Computed values

WVS4 (P-6m2); LDA; magnetization M 0.0 Bohr magnetons per atom